Calculated properties

With HSE03+SOC, we obtain for tetragonal LaTaPO [P4/nmm] an average volume per atom of 18.6 Å³/atom.
Calculations on rhombohedral Cs$_3$AuC$_4$N$_4$ [R3c] with PBEsol yield a theoretical E$_g$^dir of 4.233 eV.